Compound, Space group, System, Functional, Remark, Result, experimental value
Y2CuCo3Ge4, P-4m2, "neutral Co vacancy (5-fold site), 30-atom cell", r2SCAN meta-GGA, doubtful, net spin moment of the cell 3.938 μB, -
delta′-strontium metasilicate, -, -, HSE06 hybrid DFT, -, formation energy -3.10 eV/atom, SrSiO3 (C2/c): formation enthalpy -1633.9 kJ/mol (298 K)
monoclinic In4Ga2As5Sb, P2, "Zn_In center, 1 in 8", HSE06 hybrid DFT, doubtful: it includes the strain energy of another functional's geometry, substitution energy 0.69 eV, -
tetragonal Rb2TeCl2Br4, I4/m, "Al_Te center, 1 in 4", HSE06 hybrid DFT, doubtful, substitution energy -2.48 eV, -
(10-10)-oriented trigonal platinum monoboride surface, P-3m1, 10.6 Å film, GGA-PBEsol, -, work function 5.45 eV, -
tetragonal AuAg4 intermetallic, I4/m, "(110)-oriented surface, 13.6 Å film", r2SCAN meta-GGA, doubtful, density of states within about 0.2 eV of the Fermi level 0.319 states/eV per atom, -
(001)-oriented orthorhombic Ca2BN2F surface, Pnma, 5.0 Å film, r2SCAN meta-GGA, -, electron affinity 2.20 eV, -
Sc5HfZn6 intermetallic, -, "thin film exposing the (010) face, about 14 Å thick ({110} on the underlying cubic axes)", vdW-DF, -, density of states within about 0.2 eV of the Fermi level 1.110 states/eV per atom, -
Au2Al, Fm-3m, "(110) surface, 4.2 Å film", GGA-PBEsol, -, density of states within about 0.2 eV of the Fermi level 0.334 states/eV per atom, -
ZrSi2C3, Pmm2, "neutral C vacancy (site 3 of 4), 48-atom cell", r2SCAN meta-GGA, -, mean outward shift of the defect site's first shell of neighbours -0.137 Å; largest shift of a host atom 0.377 Å, -
orthorhombic francium magnesium sulfide Fr2MgS2, Ibam, -, GGA-PBEsol, -, volume 33.8 Å³/atom, -
cubic Zn4STe3, P-43m, -, DFT-LDA, -, calculated band gap 0.83 eV, -
cubic Y3Fe4Ga4 intermetallic, I-43m, "(001)-oriented surface, 10.9 Å film", HSE06 hybrid DFT, -, density of states within about 0.2 eV of the Fermi level 0.369 states/eV per atom; spin polarisation near the Fermi level 42.00 %; largest spin moment on one atom 2.870 μB, -
hexagonal TaCu2 intermetallic, P6/mmm, "(11-20)-oriented surface, 6.3 Å film", HSE06 hybrid DFT, doubtful: it includes the strain energy of another functional's geometry, surface energy 2.31 J/m2, -
rhombohedral chromium bismuth selenide Cr4BiSe8, R-3m, "Fe_Cr center (site 1 of 2), 1 in 8", PBEsol+DMFT, -, largest lasting moment of a d shell in the paramagnet 3.176 μB; largest instantaneous moment of a d shell 3.416 μB, -
CuO, P42/mmc, -, GGA-PBEsol, -, density of states within about 0.4 eV of the Fermi level 0.569 states/eV per atom, -